{"compound": "gaseous In(MeCp)Me2", "system": "name: dimethyl(methylcyclopentadienyl)indium", "method": "binary-encounter-Bethe (BEB) theory on G0W0 levels//ωB97X-D3(BJ)", "remark": "not checked against measurements", "electron energy at the peak of the ionization cross section [eV]": 70}
{"compound": "V_P + F near the interface of In0.5Ga0.5As strained to the in-plane lattice of InP(001)", "system": "2.3 Å into the InP from interface 1", "method": "r2SCAN", "remark": "one site in one model; includes a wider rearrangement of the stack; not checked against measurements", "binding energy (positive if bound) relative to interstitial F 6.4 Å into the InP (Fermi level at mid-gap of In0.5Ga0.5As) [eV]": 1.54, "binding energy (positive if bound) relative to interstitial F 6.4 Å into the InP (Fermi level at the CBM of In0.5Ga0.5As) [eV]": 1.54}
{"compound": "tetragonal diplatinum silicide", "space_group": "I4/mmm", "system": "free-standing 0.45 nm diameter [001] nanowire, 6 atoms per repeat, as Pt4Si2", "method": "PBEsol on rescaled r2SCAN geometries", "remark": "partly reconstructed from the ideal cut", "density of states at the Fermi level (broadened, with the Fermi level inside its gap) [states/(eV atom)]": 0.299}
{"compound": "tetragonal tin monoxide", "system": "nearest-neighbor K_Sn–V_O pair, charge +1, atom: O with 3 Sn at 2.13 to 2.18 Å and 1 K at 2.62 Å, 2.6 Å from the defect", "method": "PBEsol ΔSCF on r2SCAN geometries", "remark": "such values missed their lab check", "core-level O 1s binding-energy shift (relative to the perfect crystal) [eV]": -0.12}
{"compound": "manganese interstitial in hydrogenated SiCN glass, 39 at.% hydrogen", "system": "charge +1, Fermi level at mid-gap, mean over cells' lowest sites", "method": "r2SCAN", "remark": "not checked against measurements; the glass is a bond-switching model", "solution energy (against bulk Mn) [eV]": 2.12, "solution energy (against a free Mn atom) [eV]": -1.10}
{"compound": "hydroxylated α-Al2O3 (0001) facet with bridge-bonded OH at a surface concentration of 15.3/nm²", "system": "V atom (in C6H14O3V; bonded to 3 O, and to O of the surface) of the adsorbed product of the step O-H* + VO(OiPr)3 → O-VO(OiPr)2* + iPrOH, coverage 0.73 per nm²", "method": "r2SCAN on r2SCAN+rVV10 geometries", "remark": "the product may have lower forms; less sure, as electrons probably drifted into a level that the hole pulls down", "Bader charge of V (with the core hole, counting its charge) [e]": 1.88, "adsorbate's gain of Bader electrons with the core hole (which overstates the charge transfer)": 0.53}
{"compound": "V_O near the a-SiO2/a-InGaZnO4 interface, model 2", "system": "1.7 Å into the amorphous SiO2 from interface 1", "method": "r2SCAN", "remark": "one site in one model; one charge is only metastable; includes a wider rearrangement of the stack; the same calculation in HSE06 missed its lab check", "transition level above valence band of amorphous InGaZnO4 (0/-1) [eV]": 2.99}
{"compound": "β-Si3N4(10-10) with surface densities of 4.5 nm⁻² for NH2 and 4.5 nm⁻² for NH", "system": "gain peak (mostly the scissor of NH2 bonded to Si) in the infrared difference spectrum (after less before, reacting groups only, field normal to the surface, 20 cm-1 line width) of the step N-H* + Hf(NMe2)4 → N-Hf(NMe2)3* + HNMe2, 1.3 nm² cell", "method": "r2SCAN+rVV10", "remark": "not checked against measurements; the product may have lower forms", "infrared intensity gained (per cell, as that of one line of the same height) [km/mol]": 12}
{"compound": "Sc at the coincidence interface of Cu(111) with β-Si3N4(0001)", "system": "one solute atom per 0.50 nm², matched at 9:1 surface cells, rotated by 0°, Si3N4 strained by -0.3% and -0.3%", "method": "PBEsol", "remark": "the same calculation in r2SCAN missed its lab check; an idealized interface, with no sites tried inside the Si3N4; the conductor would break within itself first; the fracture surfaces are metastable; includes a transfer of charge that parted faces wouldn't have", "Rice-Wang change in the work of separation per solute atom (negative if embrittling) (solute on the Si3N4 fracture surface) [eV]": -1.02}
{"compound": "Sn-doped orthorhombic Pbcn Hf0.5Zr0.5O2 with 6.25% of cation sites doped", "system": "clamped to the polar phase's (111) plane at +2% biaxial strain, in its own lowest orientation, one quasi-random Hf15Zr15Sn2O64 cell", "method": "HSE06 on r2SCAN+rVV10 geometries", "remark": "not checked against measurements", "highest filled level relative to the polar Pca21 film's (aligned at the anions) [eV]": -0.24, "lowest empty level relative to the polar Pca21 film's (aligned at the anions) [eV]": 0.23}
{"compound": "monoclinic ScAl7N8", "space_group": "Cm", "system": "K_Sc, an ordered alloy", "method": "r2SCAN", "unpaired electrons (charge -1)": 1, "unpaired electrons (charge -2)": 0.0}
{"compound": "gas-phase dissociation La(NEtMe)2(OH)⁺ → La(NEtMe)(OH)⁺ + NEtMe", "method": "ωB97M-V//ωB97X-D3(BJ)", "remark": "not checked against measurements", "dissociation energy at 0 K [eV]": 1.60}
{"compound": "a-InGaZnO (In:Ga:Zn = 3:2:1)", "system": "H atom (neighbours Ga at 1.57 Å (which has 3 O), Zn at 1.93 Å (4 O); nearest O at 2.43 and 2.63 Å) at an O vacancy with one H 3.4 Å away (charge 0; as H on metal; the missing O was bonded to 1 Ga and 3 Zn; the metals nearest to the vacant site are Zn at 1.7 Å, Ga at 1.8 Å, Zn at 2.0 Å, In at 3.2 Å and Ga at 3.5 Å)", "method": "HSE06 on r2SCAN geometries", "remark": "not checked against measurements; a learned potential made the glass; this form is never the stable one in HSE06", "isotropic ¹H hyperfine coupling [MHz]": 3.7, "principal ¹H hyperfine value (smallest in size) [MHz]": 2.5, "principal ¹H hyperfine value (middle in size) [MHz]": 2.8, "principal ¹H hyperfine value (largest in size) [MHz]": 5.8}
{"compound": "rutile TiO2", "space_group": "P42/mnm", "system": "Rh on Ti's site, net spin 2 μB at charge +1 and 1 μB at charge 0, in a metastable form at charge +1 and 0", "method": "HSE06", "remark": "depends on the cell's size; such values missed their lab check", "relaxation energy (charge +1, from the geometry of charge 0) [eV]": 0.69, "Huang Rhys factor (charge +1, from the geometry of charge 0)": 17, "effective phonon energy (charge +1, along the +1/0 configuration coordinate) [meV]": 31, "relaxation energy (charge 0, from the geometry of charge +1) [eV]": 0.73, "Huang Rhys factor (charge 0, from the geometry of charge +1)": 18, "effective phonon energy (charge 0, along the +1/0 configuration coordinate) [meV]": 30}
{"compound": "amorphous InGaO_x (In/Ga = 2/1)", "system": "Ga atom (with a share of the trapped electrons; neighbours O at 1.80, 1.85 and 1.86 Å; nearest metal In at 2.63 Å; 3.66 Å from the defect) at interstitial H (charge -1; as a hydroxyl; nearest metals In at 2.6 Å, In at 2.6 Å, In at 2.6 Å, Ga at 2.8 Å and In at 2.9 Å)", "method": "HSE06 on r2SCAN geometries", "remark": "such values missed their lab check; a learned potential made the glass; it may ionize in a larger cell; metals trap two of the electrons, and in HSE06 such forms are almost never as stable as charge +1", "quadrupole coupling C_Q of ⁷¹Ga [MHz]": 33.8, "field-gradient asymmetry η": 0.31}
{"compound": "cubic molybdenum", "space_group": "Im-3m", "system": "Cu-B pair (Cu on Mo's site and interstitial B), 108-site supercell", "method": "r2SCAN", "Cu-B distance (in the most stable configuration found) [Å]": 1.87}